| Formula | Symmetry | System | Theory | Remark | Ionization potential (IP) [eV] |
|---|---|---|---|---|---|
| MgZnF4 | - | (100) film, about 13 Å thick ({110} on the underlying tetragonal axes) | PBE | - | 9.00 |
| (100)-oriented GaIn2P3 surface | I-4m2 | 8.1 Å thick film | PBEsol | - | 5.19 |
| (110)-oriented LuNiP surface | F-43m | 4.1 Å thick film | HSE06 | doubtful: the step to a band edge, which was taken from another method's bands, may not hold here | 3.13 |
| (110)-oriented ordered MgS0.5Se0.5 surface | P4/mmm | 13.3 Å thick film | r2SCAN+rVV10 | - | 5.69 |
| (100)-oriented AlGa2Sb3 surface | I-4m2 | 6.6 Å thick film | PBE | - | 4.73 |
| (11-20)-oriented B2NP surface | R3m | 5.8 Å thick film | LDA | - | 5.55 |
| Al2PAs | R3m | (11-20) surface, 5.9 Å film | r2SCAN+D4 | - | 5.67 |
| ZrO2 | P42/nmc | (100) surface, 5.4 Å film | r2SCAN | - | 4.98 |